First-principles data

KLaZr2O6 in Pmma, No. 51, (001) biaxial strain, ε = +0.75% | PBE | cell length a: 5.884 angstrom | cell parameter along the b axis: 8.399 angstrom | cell length c: 5.809 angstrom | volumetric mass density: 5.280 g/cm³ | mean nearest-neighbour distance: 2.194 angstrom | minimum first-shell coordination distance d_min of O: 2.066 angstrom
A15 V3Si in Pm-3n, -0.5% biaxial strain in the (111) plane | r2SCAN | cell length a: 4.671 angstrom | volumetric mass density: 5.896 g/cm³ | mean nearest-neighbour distance: 2.404 angstrom | minimum first-shell coordination distance d_min of Si: 2.611 angstrom | maximum first-shell bond length around silicon: 2.611 angstrom | strain perpendicular to the (111) plane: 0.566 %; vs measured: unstrained V3Si (Pm-3n): density = 5.74 g/cm³ (specific gravity); unstrained V3Si (cubic, Pm-3n): a = 4.725 Å (single crystal, 293 K, plastically deformed under 10%, 24.9 at% Si, Kossel X-ray diffraction)
MnNi3 in P4/mmm, No. 123, uniaxial strain ∥ [001]: +0.8% | PBE | cell length a: 2.505 angstrom | cell length c: 7.142 angstrom | volumetric mass density: 8.558 g/cm³ | mean nearest-neighbour distance: 2.505 angstrom | minimum first-shell coordination distance d_min of Ni: 2.505 angstrom | maximum first-shell bond length around nickel: 2.524 angstrom
ordered Ba0.5Sr0.5FCl in Imma, No. 74, uniaxial strain ∥ [001]: +1.5% | r2SCAN | cell length a: 6.005 angstrom | cell parameter along the b axis: 6.044 angstrom | cell length c: 14.40 angstrom | volumetric mass density: 4.242 g/cm³ | mean nearest-neighbour distance: 2.751 angstrom | minimum first-shell coordination distance d_min of Cl: 3.180 angstrom